Crystal; Symmetry; Case; Theory; Remark; Isotropic hyperfine interaction with the ²⁹Si nucleus [MHz]; ²⁹Si anisotropic hyperfine parameter b (with A∥ = a + 2b) [MHz]
4H-SiC; P6_3mc; complex of a magnesium-for-silicon substitution and a nitrogen-for-carbon substitution (MgSi–NC), 4H polytype, charge 0, spin 1/2, on the hexagonal site of C and the quasi-cubic site of Si, about C1 symmetry, nucleus: Si with 4 C at 1.85 to 1.89 Å, 1.85 Å from the atom with the most spin; DD-PBE0 on HSE06 geometries; the isotropic part lacks core polarization; 25.6; 0.39
beta-Si3N4; P63/m; Pb on Si's site, charge -1, spin 1/2, about Cs symmetry, nucleus: Si with 4 N at 1.66 to 1.76 Å, 3.22 Å from the atom with the most spin, mean of 2 alike; DD-PBE0 on HSE06 geometries; "this charge is never the stable one; the isotropic part lacks core polarization"; 4.41; -1.16
diamond cubic Si; Fd-3m; Zn on Si's site next to interstitial Ni, charge -1, spin 1/2, about Cs symmetry, nucleus: Si with 4 Si at 2.36 Å, 8.01 Å from the atom with the most spin, mean of 2 alike; PBEsol on HSE06 geometries; the isotropic part lacks core polarization; -8.70; -1.82